DFT results

According to TASK, neutral interstitial As in Cs2Sr2AsBi [P4mm, #99] (supercell size: 24 atoms) has a net spin moment of the cell of 1 μB and a largest spin moment on one atom of 0.224 μB.

According to DFT-r2SCAN, a neutral At monovacancy in potassium astatide [Fm-3m, #225] (supercell size: 32 atoms) has a net spin moment of the cell of 1 μB and a largest spin moment on one atom of 0.025 μB.

According to AM05, Te on the Mg site in geikielite (magnesium metatitanate) [R-3, #148] (site fraction 1/8) has a net spin moment of the cell of 1.999 μB and a largest spin moment on one atom of 0.347 μB.

At the MS-PBEl level, Er on the In site (site 2 of 2) in In2Al4N5As [P3m1, #156] (site fraction 1/8) (remark: doubtful) shows a net spin moment of the cell of 2.875 μB and a largest spin moment on one atom of 2.753 μB.

At the r²SCAN+D3(BJ) level, Cu on the Zn site (site 2 of 2) in ScZn2BiO6 [R3, #146] (site fraction 1/8) shows a net spin moment of the cell of 1 μB and a largest spin moment on one atom of 0.671 μB.

At the DFT-r2SCAN level, a neutral Zn monovacancy (site 2 of 3) in Be3CdZn3S7 [R3m, #160] (supercell size: 42 atoms) (remark: doubtful: the moment doesn't fit the electron count, so bands are partly filled on this k-mesh) shows a net spin moment of the cell of 0.852 μB and a largest spin moment on one atom of 0.314 μB.

According to r²SCAN+D3(BJ), Re on the Bi site in trirutile-type MgBi2O6 (site fraction 1/8) has a net spin moment of the cell of 0.074 μB and a largest spin moment on one atom of 0.023 μB.

According to DFT-PBEsol, S on the N site in SrHN [Cmcm, #63] (site fraction 1/16) (remark: doubtful: the cell isn't fully relaxed) has a net spin moment of the cell of 1 μB and a largest spin moment on one atom of 0.235 μB.

At the r²SCAN+rVV10 level, Rb on the Ba site (5-fold site) in Ba2YO3F [P4/nmm, #129] (site fraction 1/8) (remark: doubtful: the moment doesn't fit the electron count, so bands are partly filled on this k-mesh) shows a net spin moment of the cell of 0.878 μB and a largest spin moment on one atom of 0.180 μB.

At the MGGAC level, Pb on the Na site in NaLiS [P4/nmm, #129] (25% Pb-doped) shows a net spin moment of the cell of 0.992 μB and a largest spin moment on one atom of 0.331 μB.

According to DFT-r2SCAN, Sc on the Ti site in tetragonal magnesium orthotitanate (site fraction 1/4) has a net spin moment of the cell of 1 μB and a largest spin moment on one atom of 0.207 μB.

At the Hartree-Fock level, Mn on the Cd site (next to 3 S and 1 Te) in Cd3S2Te [Cm, #8] (site fraction 1/15) shows a net spin moment of the cell of 5 μB and a largest spin moment on one atom of 4.717 μB.

At the r²SCAN+D3(BJ)-ATM level, P on the S site (next to 3 Sn) in HfSn3S6Se2 [C2/m, #12] (site fraction 1/12) shows a net spin moment of the cell of 1 μB and a largest spin moment on one atom of 0.433 μB.

At the DD-r²SCANH level, a neutral Be monovacancy (next to 2 S and 2 Se) in Be2Zn3SSe4 [Cm, #8] (supercell size: 30 atoms) (remark: doubtful) shows a net spin moment of the cell of 0.500 μB and a largest spin moment on one atom of 0.163 μB.

At the HISS level, neutral interstitial Co in IrCoPbO6 [P312, #149] (supercell size: 27 atoms) shows a net spin moment of the cell of 5 μB and a largest spin moment on one atom of 0.944 μB.

According to r²SCAN+D4, Cl substituting for Se in Mg2CuGaSe4 [I-42m] (1 in 20) has a net spin moment of the cell of 1 μB and a largest spin moment on one atom of 0.266 μB.

At the B3LYP level, a neutral In monovacancy (site 4 of 6) in In6AlAs2Sb5 [Cm, #8] (supercell size: 42 atoms) (remark: doubtful) shows a net spin moment of the cell of 0.500 μB and a largest spin moment on one atom of 0.401 μB.

At the DFT-PBEsol level, Ni on the Cu site in Ba2CuO2F [R-3m, #166] (site fraction 1/7) shows a net spin moment of the cell of 1 μB and a largest spin moment on one atom of 0.781 μB.

According to DFT (LDA), Zn on the Ge site in Mg2Co2Ge [C2/m, #12] (site fraction 1/6) (remark: doubtful) has a net spin moment of the cell of 0.000 μB and a largest spin moment on one atom of 0.000 μB.

At the DFT-PBEsol level, Ga on the Sn site in calcium orthostannate [Pbam, #55] (site fraction 1/8) shows a net spin moment of the cell of 0.993 μB and a largest spin moment on one atom of 0.096 μB.

According to DFT-r2SCAN, a neutral Ba monovacancy in BaMg2MnSe4 [P21/m, #11] (supercell size: 32 atoms) (remark: doubtful: the moment doesn't fit the electron count, so bands are partly filled on this k-mesh) has a net spin moment of the cell of 1.413 μB and a largest spin moment on one atom of 4.177 μB.

At the DFT (LDA) level, a neutral Fe-on-Rh antisite (site 4 of 5) in MoFeRh14 [P4/mmm, #123] (supercell size: 32 atoms) (remark: doubtful) shows a net spin moment of the cell of 7.856 μB.

According to DFT (LDA), Sc on the Se site (site 2 of 2) in ε-indium monoselenide [P-6m2, #187] (site fraction 1/16) (remark: doubtful) has a net spin moment of the cell of 0.307 μB and a largest spin moment on one atom of 0.122 μB.

At the r²SCAN+rVV10 level, S on the Cl site in LiH2OCl [Pmma, #51] (site fraction 1/8) shows a net spin moment of the cell of 1 μB and a largest spin moment on one atom of 0.535 μB.

At the rSCAN level, O substituting for N in Y2ScAlN4 [I-4] (25% O) shows a net spin moment of the cell of 0.991 μB and a largest spin moment on one atom of 0.240 μB.

According to DFT-r2SCAN, a neutral Sc monovacancy (site 3 of 3) in Sc3In2GaN6 [Amm2, #38] (supercell size: 24 atoms) (remark: doubtful: the moment doesn't fit the electron count, so bands are partly filled on this k-mesh) has a net spin moment of the cell of 2.892 μB and a largest spin moment on one atom of 0.622 μB.

According to DFT-r2SCAN, B on the C site (site 1 of 3) in EuH2C2O6 [Amm2, #38] (site fraction 1/8) has a net spin moment of the cell of 25 μB and a largest spin moment on one atom of 6.054 μB.

At the optPBE-vdW level, neutral interstitial Li in MgZn7S4Se4 [P3m1, #156] (supercell size: 48 atoms) (remark: doubtful) shows a net spin moment of the cell of 0.000 μB and a largest spin moment on one atom of 0.000 μB.

According to PBEsol+U, P on the Bi site in R-phase BFO (site fraction 1/8) has a net spin moment of the cell of 0.000 μB and a largest spin moment on one atom of 4.190 μB.

According to DFT-PBEsol, Si substituting for Ga (site 3 of 3) in Ga5AlP6 [P-4m2] (1 in 20) (remark: doubtful) has a net spin moment of the cell of 0.396 μB and a largest spin moment on one atom of 0.040 μB.

At the DFT-HSE06 level, Si on the Pt site in L12 Fe3Pt [Pm-3m, #221] (site fraction 1/8) (remark: doubtful) shows a net spin moment of the cell of 74.43 μB.

According to EV93, Ge on the O site in scheelite-type lutetium orthovanadate [I41/a, #88] (site fraction 1/16) has a net spin moment of the cell of 1.995 μB.